DFT results

crystal & space group & functional & result \\
\hline
BaMo6Te6 & P-6, hexagonal & r2SCAN+rVV10 & Bader partial charge averaged over Ba sites 1.37 e; Bader partial charge averaged over Mo sites 0.47 e; Bader partial charge averaged over Te sites -0.70 e \\
Ca3LaRh & C2/m, monoclinic & DFT-r2SCAN & Bader partial charge averaged over Ca sites 0.96 e; Bader partial charge averaged over La sites 0.00 e; Bader partial charge averaged over Rh sites -2.89 e \\